We ran vdW-DF3-opt2 on AgSiP in R3m and found that its volume is 20.6 Å³/atom.
When PbCdSnS3 in P3m1 (-0.75% biaxial strain in the (0001) plane) is calculated with r2SCAN meta-GGA, the volume is 23.6 Å³/atom.